DFT results

crystal; symmetry; system; theory; remark; result
monoclinic HfO2; P21/c, monoclinic; complex formed by a substitutional Si impurity at the Hf site and an interstitial Cu atom, charge +2, spin 1/2, about C1 symmetry, nucleus: O with 1 Si at 1.84 Å, 1 Cu at 1.91 Å and 2 Hf at 2.40 to 2.42 Å, 1.91 Å from the atom with the most spin; PBEsol on HSE06 geometries; -; "a_iso(¹⁷O) -25.1 MHz; anisotropic ¹⁷O hyperfine coupling constant b (A∥ = a + 2b) -21.9 MHz; ¹⁷O quadrupole coupling constant 4.97 MHz; N↑ − N↓ in the atom's Voronoi cell 0.130 electrons"
single interstitial Mo atom in a-GeS2; -; defect charge 0, energetically preferred site of each cell, arithmetic mean over cells; DD-PBE0 on r2SCAN geometries; "not checked against measurements; a learned potential made the glass; the guest binds to a flaw of the glass in some cells"; incorporation energy relative to an isolated Mo atom -5.64 eV
1.3×10²¹ cm⁻³ Se-doped SiC (polytype 4H, P63mc, C-site dopant fraction 2.78%); -; periodic array of neutral dopants, site beside 4 Si (hexagonal), at the undoped r2SCAN lattice, third-lowest competing form, site symmetry 3m; DFT-r2SCAN; not checked against measurements; "energy relative to the preferred form with site symmetry m 0.27 eV; mean radius R_1 of the first coordination shell of Se 2.264 Å; smallest first-neighbour distance around selenium 2.247 Å; longest Se nearest-neighbor bond length 2.270 Å; displacement of the Se atom from its ideal lattice site 0.04 Å; total magnetic moment per dopant 0.65 Bohr magnetons"
amorphous Ga-Zn oxide (Ga:Zn = 2:1); -; "O atom (bonded to 3 Ga; 3.33 Å from the defect) at an O vacancy (charge +2; the missing O was bonded to 2 Ga and 1 Zn; nearest metals Ga at 1.9 Å, Ga at 2.1 Å, Zn at 2.5 Å, Ga at 3.4 Å and Ga at 3.5 Å)"; DFT-r2SCAN; "such values missed their lab check; a learned potential made the glass"; "¹⁷O QCC (C_Q) 4.53 MHz; η (EFG) 0.41"
near-interface B interstitial in Si4O5N2/Si(001); -; 0.5 Å into the amorphous Si4O5N2 from interface 2, bonded to 1 O + 2 Si at charge +1, bonded to 1 N + 1 O + 1 Si at charge -1; DFT-r2SCAN; "one site in one model; one charge is only metastable; includes a wider rearrangement of the stack; its depth differs with its charge; the same calculation in HSE06 missed its lab check"; defect level (+1/-1) above E_V of silicon 0.85 eV
amorphous In-Ga-Zn oxide (In:Ga:Zn = 2:1:2); -; "O atom (bonded to 3 In and 1 Zn; 2.52 Å from the defect) at interstitial H (charge -1; as H on metal; nearest metals In at 1.8 Å, In at 2.2 Å, Ga at 2.7 Å, Zn at 2.8 Å and Ga at 2.9 Å)"; DFT-r2SCAN; "not checked against measurements; a learned potential made the glass; usually not the lowest form at this charge; without the cell's charged background, about 0.2 eV higher per unit of positive charge; with the core hole its sign may differ"; "initial-state O 1s core-level binding energy shift relative to the O average in the defect-free film -0.23 eV; initial-state O 1s core-level binding energy shift relative to the same atom in the defect-free structure -0.51 eV"
the reaction HCHO* → HCO* + H* on Ru(0001) precovered with 1.9 (EtCp) per nm²; -; 1.59 nm² cell; RPBE//rev-vdW-DF2; an adsorbed state may be short-lived; reverse activation barrier from the separately adsorbed products 0.32 eV
zinc-blende SiGe; F-43m; vacancy of Si next to interstitial H, an ordered alloy, net spin 1 μB at charge 0 and 2 μB at charge -1; r2SCAN + one-dimensional multiphonon theory with HSE06 coupling; "the spin is unsure; other routes probably dominate; such values missed their lab check badly, and real capture can be far faster"; direct multiphonon electron capture cross-section at 300 K, charge state 0 3.5e-21 cm²